Simulation summary

vdW-DF2 gives In2Al4N3As3 (No. 156) (with the lattice vectors of Ga2Al4N3As3) an electronic DOS in a window of about ±0.4 eV centered on the Fermi energy of 0.098 states/eV per atom.

DFT-HSE06 gives V4CrFe (P4/mmm) a bulk elastic modulus of 243 GPa.

rev-vdW-DF2 predicts that lithium nitride (Li3N) (No. 221) has a calculated energy band gap of 0.88 eV. In experiments on Li3N (P6/mmm), the band gap is 2.2 eV (300 K).

SevenNet-0+D3(BJ) (machine-learned potential) gives Ba2MgF6 (No. 164) an atomic volume of 14.7 Å³/atom.

DFT (LDA) predicts that Ru2PdAl3 (Cmmm) has a formation enthalpy of -0.83 eV/atom.

DFT-r2SCAN predicts that InPS2Se2 (C2) has a lowest ω_opt(Γ) (< 0 if imaginary) of 52.87 cm^-1.

AM05 gives Pt3Rh (No. 194) an electronic DOS in a window of about ±0.2 eV centered on the Fermi energy of 1.955 states/eV per atom.

MACE-MPA-0 (machine-learned potential) gives Ta2Nb2NiPd (P4mm) a highest Gamma-point phonon wavenumber of the calculated cell of 214.6 cm^-1 and a mixing enthalpy with respect to P4/nmm TaNbPd and P4/nmm TaNbNi of 15.73 meV atom⁻¹.